DFT results

Formula	Symmetry	Method	Remark	Enthalpy of mixing ΔH_mix from the R-3m end members Mg3ZnO4 and Mg3CdO4 [meV/atom]
monoclinic Mg9Zn2CdO12	No. 12	LAK	doubtful: it includes the strain energy of another functional's geometry	13.60